Simulation summary

r2SCAN run on Cr₂NiPtN in No. 123 finished: density of states N(E) averaged over approximately E_F ± 0.4 eV = 0.811 states/eV per atom, spin polarisation near the Fermi level = 42.56 %
SG4 run on Mg₃GeO in No. 74 (remark: doubtful) finished: density of states N(E) averaged over approximately E_F ± 0.4 eV = 0.096 states/eV per atom
optB88-vdW run on Hf6W3Pd2Au in Cmmm finished: density of states N(E) averaged over approximately E_F ± 0.4 eV = 0.723 states/eV per atom
rVV10 run on HfZrSeTe₃ in No. 8 finished: density of states N(E) averaged over approximately E_F ± 0.4 eV = 0.255 states/eV per atom
PBEsol run on Zr₅GeTa₂C₂ in No. 139 finished: density of states N(E) averaged over approximately E_F ± 0.4 eV = 0.833 states/eV per atom, G_H = 57.58 GPa, aggregate Young's modulus Y (VRH) = 153.1 GPa, ω_max(Γ) of the simulation cell = 615.9 1/cm, Poisson's ratio (Hill) = 0.330, polycrystalline P-wave velocity = 5.106 km s⁻¹
BEEF-vdW run on corundum-type V2O3 in R-3c finished: density of states N(E) averaged over approximately E_F ± 0.4 eV = 0.718 states/eV per atom, spin polarisation near the Fermi level = 87.56 %, maximum local spin moment = 1.896 μB [expt.: ordered moment = 1.2 μB (for V)]
r²SCAN+SOC run on ZrMo₂N₃ in No. 187, fixed ZrNb₂N₃ cell finished: density of states N(E) averaged over approximately E_F ± 0.4 eV = 0.535 states/eV per atom
r2SCAN run on MgPt2Ni in C2/m finished: density of states N(E) averaged over approximately E_F ± 0.4 eV = 0.649 states/eV per atom, spin polarisation near the Fermi level = -41.14 %, maximum local spin moment = 0.847 μB
r2SCAN run on In₄As₃N in No. 221 finished: density of states N(E) averaged over approximately E_F ± 0.4 eV = 0.470 states/eV per atom, ω_max(Γ) of the simulation cell = 210.2 1/cm
HSE03 run on Hf₂MoTl in No. 65 finished: density of states N(E) averaged over approximately E_F ± 0.4 eV = 0.436 states/eV per atom
HISS run on Co₂NiAl₃ in No. 123 finished: density of states N(E) averaged over approximately E_F ± 0.4 eV = 0.216 states/eV per atom
rev-vdW-DF2 run on PbSe2 in Pa-3, on the lattice of PbS2 (remark: doubtful) finished: density of states N(E) averaged over approximately E_F ± 0.4 eV = 0.453 states/eV per atom
WC run on Y6Si3Te2S in C2/m finished: density of states N(E) averaged over approximately E_F ± 0.4 eV = 0.319 states/eV per atom
r²SCAN+rVV10 run on Ta₂Mn in No. 140 finished: density of states N(E) averaged over approximately E_F ± 0.4 eV = 0.953 states/eV per atom, spin polarisation near the Fermi level = -5.14 %, maximum local spin moment = 1.950 μB
AM05 run on Y2Mn3FeAl4C2 in Fmmm finished: density of states N(E) averaged over approximately E_F ± 0.4 eV = 0.637 states/eV per atom, spin polarisation near the Fermi level = -10.57 %, maximum local spin moment = 1.125 μB
LDA run on HfTiZr₂N in No. 47 finished: density of states N(E) averaged over approximately E_F ± 0.4 eV = 0.906 states/eV per atom, ω_max(Γ) of the simulation cell = 586.4 1/cm